Simulation summary

alpha-Zr (space group P63/mmc) by rSCAN => DOS within ~0.2 eV of EF 0.854 states/eV per atom, average Fermi velocity 3.760 10⁵ m/s
Li₃Si (space group No. 221) by DFT-PBEsol => DOS within ~0.2 eV of EF 0.505 states/eV per atom, average Fermi velocity 6.556 10⁵ m/s, polarization-averaged intraband plasma energy 6.911 eV, direction-averaged ρλ 8.148 10⁻¹⁶ Ω m²
TiPd2Mg (space group P4/mmm) by DFT-PBEsol (remark: doubtful: the average over energy may be far from the value at the Fermi level itself, and can even change the other way) => DOS within ~0.2 eV of EF 0.980 states/eV per atom
Sc₃SnC (space group No. 221) by DFT-PBEsol => DOS within ~0.2 eV of EF 0.486 states/eV per atom
InSbAlAs3 (space group Imm2) by DFT-r2SCAN => DOS within ~0.2 eV of EF 0.216 states/eV per atom
Ta₂W₃ (space group No. 12) by DFT-PBE => DOS within ~0.2 eV of EF 0.511 states/eV per atom
NbCu (space group R-3m) by TPSS => DOS within ~0.2 eV of EF 0.900 states/eV per atom, average Fermi velocity 5.220 10⁵ m/s
TaSi₃C₂Ge₂ (space group No. 156), under 6 GPa by GFN1-xTB (tight binding) => DOS within ~0.2 eV of EF 0.511 states/eV per atom
rock-salt TiC (space group Fm-3m) by DFT-PBE => DOS within ~0.2 eV of EF 0.151 states/eV per atom, average Fermi velocity 5.674 10⁵ m/s, polarization-averaged intraband plasma energy 3.582 eV, direction-averaged ρλ 23.53 10⁻¹⁶ Ω m²
romarchite (SnO) by AM05+SOC => DOS within ~0.2 eV of EF 0.036 states/eV per atom
TaP (space group No. 187), under 10 GPa by r2SCAN+rVV10 => DOS within ~0.2 eV of EF 0.131 states/eV per atom
HfTa₄N₅ (space group No. 139), under 3 GPa by DFT-r2SCAN => DOS within ~0.2 eV of EF 0.308 states/eV per atom
ordered Si₀.₅Ge₀.₂₅Sn₀.₂₅ (space group No. 156), -1.6% strain applied along the [11-20] axis by DFT-r2SCAN => DOS within ~0.2 eV of EF 0.034 states/eV per atom
TiCrC₂ (space group No. 166), +0.5% (0001) biaxial strain by DFT-PBEsol => DOS within ~0.2 eV of EF 0.501 states/eV per atom, average Fermi velocity 2.810 10⁵ m/s, elastic strain energy 0.873 meV/atom, average of the two in-plane principal stresses (tension taken as positive) 3.107 GPa
Hf₄PtZn (space group No. 12), constrained to the Hf₄PtCd lattice by DFT (LDA) => DOS within ~0.2 eV of EF 0.663 states/eV per atom
Ta₂VC₃ (space group No. 71) by DFT-PBE => DOS within ~0.2 eV of EF 0.425 states/eV per atom